DFT results

| Compound | Space group | Theory | Remark | ΔHf [eV atom⁻¹] | expt. |
|---|---|---|---|---|---|
| HfTi2MoC2N2 | P1 | PBEsol | - | -1.14 | - |
| Cu3CdSn2O6 | P4mm | MACE-MPA-0 (machine-learned potential) | doubtful: it includes the strain energy of another functional's geometry | -0.84 | - |
| VCo2PdN | P4/mmm | PBEsol | - | -0.33 | - |
| In2GaSb3 | C2/c | r2SCAN | - | 0.00 | - |
| Mg2NiGaO6 | R3 | PBEsol | - | -1.69 | - |
| TiNb6Ga | Amm2 | SCAN | doubtful: it includes the strain energy of another functional's geometry | -0.12 | - |
| Sr2Pd4As3Sb | P-4m2 | r2SCAN | - | -0.81 | - |
| Y4Pd3Pt | P4/mmm | HSE06 | doubtful: it includes the strain energy of another functional's geometry | -1.12 | - |
| In3AlAs4 | R-3m | r2SCAN | - | -0.17 | - |
| post-aragonite CaCO3 | Pmmn | HSE06 | - | -2.21 | CaCO3 (calcite, R-3c): formation enthalpy -1206 kJ/mol (298 K) |
| ThSnTe3 | P21/m | r2SCAN | - | -0.96 | - |
| copper aluminum telluride | Pmn21 | AM05 | doubtful: it includes the strain energy of another functional's geometry | -0.20 | - |
| Al2TeSe | P3m1 | rev-vdW-DF2 | - | -0.53 | - |
| In3Al3P4As2 | P3m1 | r2SCAN | - | -0.50 | - |
| CoNiW2P4 | P-3m1 | LDA | doubtful: it includes the strain energy of another functional's geometry | -0.61 | - |
| disodium tellurate | I4/mmm | HSE06 | doubtful: it includes the strain energy of another functional's geometry | -1.38 | Na2TeO4 (phase not stated): formation enthalpy -313 kcal/mol (298 K) |
| CaZrN2 | R-3m | LDA | - | -2.18 | - |
| HfRh4Cu2Si | P4/mmm | r2SCAN+SOC | doubtful: it includes the strain energy of another functional's geometry | -0.63 | - |
| L21 Ni2CuSn | - | RPA@r2SCAN | - | -0.18 | - |
| MgPdGa | P21/c | PBEsol | - | -0.52 | - |
| Au2CuZrTe4 | I-42m | vdW-DF2 | doubtful: it includes the strain energy of another functional's geometry | -0.06 | - |
| AgCo5Al6 | Cmmm | HSE06 | doubtful | -0.43 | - |
| LiS | Fm-3m | r2SCAN+D3(BJ) | - | -0.69 | - |
| SrPt2B2 | Fddd | LDA | doubtful: it includes the strain energy of another functional's geometry | -0.56 | - |